Within r²SCAN, Zr₂BTe (No. 194) is found to have a bulk modulus B of 122 GPa. Ba₄ZnAg₂Al (No. 25) was studied in PET-OMat-S (machine-learned potential), where its bulk modulus B equals 20 GPa. ZrNbAlC (No. 187) was studied in GGA-PBEsol, where its bulk modulus B equals 160 GPa. Within MACE-MPA-0 (machine-learned potential), YAgS₂ (No. 19) is found to have a bulk modulus B of 57 GPa. Within SevenNet-0 (machine-learned potential), SrPtO3 (R-3) is found to have a bulk modulus B of 106 GPa. ordered Ga₀.₈Al₀.₂As₀.₆Sb₀.₄ (No. 160) was studied in PET-OMat-S (machine-learned potential), where its bulk modulus B equals 52 GPa. Within GGA-PBEsol, RbCdInI₅Br (No. 1) is found to have a bulk modulus B of 11 GPa. Cr2Fe5 (I4/mmm) was studied in MEAM (force field), where its bulk modulus B equals 177 GPa. Au₄SiO₄ (No. 86) was studied in r²SCAN, where its bulk modulus B equals 90 GPa. Within PET-OMat-S (machine-learned potential), Y₅LuRu₄Ni₂ (No. 139) is found to have a bulk modulus B of 100 GPa. Within GGA-PBEsol, Ni₂InTe (No. 57) is found to have a bulk modulus B of 117 GPa. Within MEAM (force field), Co₃Cu (No. 166) is found to have a bulk modulus B of 194 GPa. Within MACE-MPA-0 (machine-learned potential), Ir₂Rh₃Co₅ (No. 156) is found to have a bulk modulus B of 260 GPa. Within SevenNet-0 (machine-learned potential), K₃H₂F (No. 164) is found to have a bulk modulus B of 24 GPa. Within rVV10, ordered ScOCl₀.₅Br₀.₅ (No. 25) is found to have a bulk modulus B of 40 GPa. ZrTi₂AgN (No. 123) was studied in PET-MAD-S 1.6 (machine-learned potential), where its bulk modulus B equals 156 GPa. Within MACE-MPA-0 (machine-learned potential), CoNiCu₃ (No. 160) is found to have a bulk modulus B of 157 GPa. ordered LuAl₀.₇₅Ga₀.₂₅C (No. 8) was studied in PET-MAD-S 1.6 (machine-learned potential), where its bulk modulus B equals 105 GPa. SrYAgSe₃ (No. 11) was studied in SevenNet-l3i5 (machine-learned potential), where its bulk modulus B equals 45 GPa. Pt₃In₈Ga (No. 221) was studied in GGA-PBEsol, where its bulk modulus B equals 86 GPa. Nb₃Rh₇ (No. 12) was studied in GGA-PBEsol, where its bulk modulus B equals 269 GPa. YSc₃O₆ (No. 31) was studied in GGA-PBEsol, where its bulk modulus B equals 149 GPa. Ag2ZnSnS4 (I-42m) was studied in GGA-PBEsol, where its bulk modulus B equals 66 GPa. CrPt₅ (No. 123) was studied in PET-OMat-S (machine-learned potential), where its bulk modulus B equals 219 GPa. Within PET-MAD-S 1.6+D3(BJ) (machine-learned potential), GeBiTe₃ (No. 162) is found to have a bulk modulus B of 24 GPa. Within GGA-PBEsol, HfZrNb2Sn2 (Fmm2) is found to have a bulk modulus B of 136 GPa. ordered Mg₀.₅Zn₀.₅SnP₂O₈ (No. 12) was studied in MACE-MPA-0 (machine-learned potential), where its bulk modulus B equals 68 GPa. Within rVV10, ZnBi₂F₁₂ (No. 2) is found to have a bulk modulus B of 25 GPa. Within GGA-PBEsol, SnMoO₄ (No. 109) (remark: not the ground state) is found to have a bulk modulus B of 217 GPa. Within PET-MAD-S 1.6 (machine-learned potential), PtPdZn₄ (No. 12) is found to have a bulk modulus B of 123 GPa. Hf₃Pt₂NiAl₃ (No. 189) was studied in PET-OMat-S (machine-learned potential), where its bulk modulus B equals 151 GPa. Within MACE-MPA-0 (machine-learned potential), Sc₆N₅ (No. 12) is found to have a bulk modulus B of 149 GPa.